Calculated properties

1. MnCrMg6O8 [P4/mmm], V_Mg^{×} (site 1 of 3), 32-atom cell: r²SCAN+rVV10 density of states within about 0.4 eV of the Fermi level 0.064 states/eV per atom, spin polarisation near the Fermi level 100 %, net spin moment of the cell 16 μB, largest spin moment on one atom 4.185 μB
2. La2Ag3GaAl4 [P-4m2], Pb substituting for Ga, 1 in 4: r²SCAN+SOC density of states within about 0.4 eV of the Fermi level 0.417 states/eV per atom
3. Mo6Ta5Zr [C2/m], V_Ta^{×} (site 3 of 3), 24-atom cell: vdW-DF3-opt1 density of states within about 0.4 eV of the Fermi level 0.998 states/eV per atom
4. Ti2Sc2N3 [P-1]: DFT-HSE06 density of states within about 0.4 eV of the Fermi level 0.296 states/eV per atom
5. Sc2AgGa2 [C2/m], Ti substituting for Sc (next to 4 Ag and 6 Ga), 1 in 12: DFT-PBEsol density of states within about 0.4 eV of the Fermi level 0.684 states/eV per atom
6. Y2Ir3CoGa4 [P-4m2], neutral Ir vacancy (4-fold site), 30-atom cell: HISS density of states within about 0.4 eV of the Fermi level 0.380 states/eV per atom
7. CrMoSc2 [P4mm], V_Mo^{×}, 32-atom cell: r²SCAN+rVV10 density of states within about 0.4 eV of the Fermi level 0.999 states/eV per atom
8. Ti8N4O [P-4m2]: revTPSS density of states within about 0.4 eV of the Fermi level 0.597 states/eV per atom
9. HfSnS2Te2 [P-3m1], neutral S vacancy, 24-atom cell: optB88-vdW density of states within about 0.4 eV of the Fermi level 0.271 states/eV per atom
10. TiAl3-type Pd3Ta, Y_Pd (site 2 of 2), 1 in 27: DFT-PBEsol density of states within about 0.4 eV of the Fermi level 0.515 states/eV per atom
11. PdZr3Hf3Sb2 [P31m], V_Hf^{×}, 27-atom cell: OFR2 density of states within about 0.4 eV of the Fermi level 0.776 states/eV per atom
12. Ni3Co2RuTa2 [Amm2]: DFT-PBEsol density of states within about 0.4 eV of the Fermi level 0.795 states/eV per atom, spin polarisation near the Fermi level -17.28 %, shear modulus (Hill average) 124.8 GPa, Young's modulus (Hill average) 322.2 GPa, highest zone-centre vibration of the computed cell 278.1 cm⁻¹, largest spin moment on one atom 0.426 μB
13. GaY8P3Se4 [R-3m], Te_Se (site 2 of 2), 1 in 8: DFT-HSE06 density of states within about 0.4 eV of the Fermi level 0.238 states/eV per atom
14. Al3Nb2 [Fdd2]: DFT-PBEsol density of states within about 0.4 eV of the Fermi level 0.552 states/eV per atom
15. Ti2Ir [I4/mmm], neutral Ir vacancy, 27-atom cell: DFT-PBEsol density of states within about 0.4 eV of the Fermi level 0.694 states/eV per atom
16. delta-Pd2Al3 [P-3m1], Ge substituting for Pd, 8.33% Ge: rev-vdW-DF2 density of states within about 0.4 eV of the Fermi level 0.212 states/eV per atom
17. Sc2PTe2, Cl substituting for Te in a sheet, 7.14% Cl: DFT-HSE06 density of states within about 0.4 eV of the Fermi level 0.298 states/eV per atom
18. Y4Zn3Al [R-3m], Mg substituting for Zn (site 2 of 2), 8.33% Mg: HSE12 density of states within about 0.4 eV of the Fermi level 0.518 states/eV per atom
19. Cu2GeSe3 [P31m], V_Ge^{×}, 36-atom cell: DFT-PBEsol density of states within about 0.4 eV of the Fermi level 0.424 states/eV per atom
20. Sc3CoCu2 [Cmmm]: DFT-PBEsol density of states within about 0.4 eV of the Fermi level 0.704 states/eV per atom, spin polarisation near the Fermi level 0.14 %, largest spin moment on one atom 0.263 μB
21. LiBi [P4/mmm], Sb substituting for Bi, 1 in 16: AM05 density of states within about 0.4 eV of the Fermi level 0.335 states/eV per atom
22. Sn3TaS7Se [P3m1], Sb_Ta, 1 in 4: r²SCAN+D3(BJ) density of states within about 0.4 eV of the Fermi level 0.142 states/eV per atom
23. VLiRb2Br6 [P-3m1]: DFT-r2SCAN (remark: doubtful: the run may have ended in a false, metastable or unconverged electronic or spin state) density of states within about 0.4 eV of the Fermi level 0.331 states/eV per atom
24. SbVO4 [P21/c]: DFT-PBEsol (remark: not the ground state) density of states within about 0.4 eV of the Fermi level 0.351 states/eV per atom, spin polarisation near the Fermi level 64.97 %, shear modulus (Hill average) 101.2 GPa, Young's modulus (Hill average) 260.2 GPa, largest spin moment on one atom 1.495 μB, Poisson's ratio (Hill average) 0.286
25. NiNbGe [Pnma]: vdW-DF3-opt1 density of states within about 0.4 eV of the Fermi level 0.627 states/eV per atom
26. GaInAg2Sr [Imm2], Ag_In^{×}, 25-atom cell: DFT-HSE06 density of states within about 0.4 eV of the Fermi level 0.399 states/eV per atom
27. SnTi2N [P63/mmc], Pb_Sn, 1 in 8: DFT (LDA) density of states within about 0.4 eV of the Fermi level 0.642 states/eV per atom
28. Ga2AgSc8 [C2/m], V_Sc^{×} (13-fold site), 33-atom cell: DFT-PBEsol (remark: doubtful: a label or description may not fit the structure that was computed) density of states within about 0.4 eV of the Fermi level 1.272 states/eV per atom
29. Al2GdSi2 [P-3m1], V_Si^{×}, 30-atom cell: DFT-PBEsol density of states within about 0.4 eV of the Fermi level 0.688 states/eV per atom, spin polarisation near the Fermi level -45.37 %, net spin moment of the cell 42.5 μB, largest spin moment on one atom 7.005 μB
30. Rh8Sr3B6 [Fmmm]: DFT-HSE06 density of states within about 0.4 eV of the Fermi level 0.210 states/eV per atom
31. C15 V2Ta [Fd-3m], Li_V, 1 in 16: DFT-HSE06 density of states within about 0.4 eV of the Fermi level 0.657 states/eV per atom
32. Ag2V2Hf [Cmcm]: DFT-r2SCAN density of states within about 0.4 eV of the Fermi level 0.771 states/eV per atom